Relaxed structures from a DFT study of Mo(PF3)2 adsorbed on Si-terminated Mo5Si3(110)

They can include metastable forms and reference structures, such as a clean host or a free molecule. Learned potentials proposed many of the starting structures, and made any amorphous part.

A slab (F6Mo31P2Si24), relaxed in rev-vdW-DF2 with the first 21 atoms held:
63
Lattice="10.0396 0 0 -0.743 10.012 0 0 0 25" pbc="T T F"
Si 9.141 0.834 6
Si 7.344 2.503 6
Si 5.547 4.172 6
Si 3.75 5.84 6
Si 1.953 7.509 6
Si 0.156 9.178 6
Mo 6.842 0.161 7.01
Mo 1.4 1.508 7.01
Mo 3.248 3.498 7.01
Mo 7.846 4.845 7.01
Mo -0.346 6.835 7.01
Mo 4.251 8.183 7.01
Si 4.121 0.834 7.129
Si 0.527 4.172 7.129
Si 6.973 7.509 7.129
Mo 8.93 2.409 8.058
Mo 5.758 2.597 8.058
Mo 5.335 5.746 8.058
Mo 2.164 5.935 8.058
Mo 1.741 9.083 8.058
Mo 8.61 9.272 8.058
Mo 5.008 0.011 9.433
Si 0.766 0.837 9.375
Si 7.46 0.851 9.384
Mo 3.235 1.657 9.433
Mo 1.405 3.356 9.432
Si 3.892 4.165 9.385
Si 7.223 4.174 9.363
Mo -0.356 4.985 9.437
Mo 7.849 6.689 9.437
Si 0.269 7.497 9.373
Si 3.629 7.5 9.375
Mo 6.094 8.324 9.432
Mo 5.786 2.626 10.713
Mo 2.157 5.901 10.728
Mo 1.725 9.065 10.717
Mo 8.576 9.262 10.728
Mo 8.96 2.421 10.752
Mo 5.346 5.776 10.753
Mo 6.853 0.113 11.731
Mo 1.409 1.534 11.729
Mo 3.2 3.505 11.731
Mo 7.84 4.839 11.713
Mo -0.33 6.852 11.741
Mo 4.277 8.193 11.73
Si 4.08 0.789 11.77
Si 0.508 4.189 11.862
Si 6.992 7.49 11.862
Si 9.162 0.829 12.769
Si 7.376 2.518 12.845
Si 5.56 4.204 12.845
Si 3.743 5.861 12.769
Si 1.956 7.506 12.759
Si 0.153 9.18 12.759
Mo 5.114 1.903 13.614
F 2.558 3.818 15.096
F 6.468 9.504 15.092
P 5.896 0.369 15.237
P 3.518 2.561 15.231
F 2.397 1.508 15.618
F 4.184 9.199 15.655
F 6.225 0.913 16.686
F 4.02 2.899 16.694

A slab (F6Mo31P2Si24), relaxed in rev-vdW-DF2 with the first 21 atoms held:
63
Lattice="10.0396 0 0 -0.743 10.012 0 0 0 25" pbc="T T F"
Si 9.141 0.834 6
Si 7.344 2.503 6
Si 5.547 4.172 6
Si 3.75 5.84 6
Si 1.953 7.509 6
Si 0.156 9.178 6
Mo 6.842 0.161 7.01
Mo 1.4 1.508 7.01
Mo 3.248 3.498 7.01
Mo 7.846 4.845 7.01
Mo -0.346 6.835 7.01
Mo 4.251 8.183 7.01
Si 4.121 0.834 7.129
Si 0.527 4.172 7.129
Si 6.973 7.509 7.129
Mo 8.93 2.409 8.058
Mo 5.758 2.597 8.058
Mo 5.335 5.746 8.058
Mo 2.164 5.935 8.058
Mo 1.741 9.083 8.058
Mo 8.61 9.272 8.058
Mo 4.999 0.018 9.432
Si 0.777 0.837 9.363
Si 7.485 0.828 9.385
Mo 3.238 1.647 9.437
Mo 1.403 3.351 9.437
Si 3.863 4.16 9.373
Si 7.223 4.163 9.375
Mo -0.352 4.987 9.432
Mo 7.859 6.686 9.433
Si 0.271 7.526 9.385
Si 3.617 7.511 9.375
Mo 6.086 8.332 9.433
Mo 5.751 2.563 10.728
Mo 5.318 5.728 10.717
Mo 2.13 5.924 10.728
Mo 8.636 9.301 10.713
Mo 8.94 2.44 10.753
Mo 1.771 9.096 10.753
Mo 6.794 0.168 11.732
Mo 1.395 1.503 11.713
Mo 3.263 3.514 11.741
Mo 7.871 4.855 11.729
Mo -0.336 6.787 11.732
Mo 4.26 8.209 11.729
Si 6.93 7.463 11.77
Si 4.102 0.852 11.862
Si 0.546 4.153 11.862
Si 9.154 0.868 12.845
Si 7.337 2.523 12.77
Si 5.549 4.169 12.758
Si 3.747 5.843 12.758
Si 1.974 7.503 12.77
Si 0.188 9.193 12.845
Mo 7.965 8.578 13.613
F 6.141 0.472 15.089
F 0.016 6.159 15.089
P 8.734 7.028 15.226
P 6.362 9.23 15.227
F 7.764 5.835 15.614
F 5.245 8.174 15.615
F 9.038 7.553 16.688
F 6.864 9.573 16.688
